Crystal	Symmetry	Method	Remark	Result
Os2La3N6	I4/mmm	r2SCAN	-	calculated E_gap 0.00 eV
Au2AgCsTe2	Cccm	r2SCAN+rVV10	-	calculated minimum direct band gap 1.53 eV
Mn2VSb3	R-3c	r2SCAN	-	modulus of rigidity 32 GPa; elastic modulus 82 GPa
AlSiTe3	P-31m	r2SCAN	-	density 4.75 g/cm^3; cohesive energy Ec 3.35 eV atom⁻¹
RbFeO5S	Pca21	r2SCAN	-	volume per atom 17.3 Å³/atom
AuAg	R-3m	r2SCAN	-	volume per atom 17.4 Å³/atom
Cs2Se2	Pbam	HSE06	-	calculated E_gap 2.27 eV
Ni17Y2	R-3m	r2SCAN with spin-orbit coupling in second variation	-	magnetocrystalline anisotropy constant K (r2SCAN) 0.40 MJ/m³; E_MCA per magnetic atom from r2SCAN 0.035 meV; r2SCAN orbital moment on the atom with the largest magnetic moment 0.051 μ_B
Ba2CuF6	Cmce	r2SCAN	the magnetic order is undecided	maximum local moment m_max 0.76 μ_B; saturation magnetic polarisation Js 0.09 T; energy of the lowest non-ferromagnetic order relative to the ferromagnetic state 0.0 meV per magnetic atom
FeTaB	P-62m	PBE	-	modulus of rigidity 172.2 GPa; elastic modulus 426 GPa
BeCo2Ti	Fm-3m	r2SCAN	-	volume per atom 10.6 Å³/atom
Ni3Li5O8	R-3m	r2SCANh	-	density 4.46 g/cm^3
SnNi2Sc2Te	R3m	PBE	-	ΔEf -0.80 eV atom⁻¹
GdZrTl	P63/mmc	PBE	-	maximum local moment m_max 7.18 μ_B; saturation magnetic polarisation Js 1.28 T; absolute spin polarisation at the Fermi level 20 %; energy of the lowest non-ferromagnetic order relative to the ferromagnetic state 13 meV per magnetic atom
ordered MgSe0.2S0.8	R3m	r2SCANh	-	ΔEf -1.65 eV atom⁻¹
Ru5Ta2B4	Pbam	r2SCAN	-	magnetic moment 0.00 μB per atom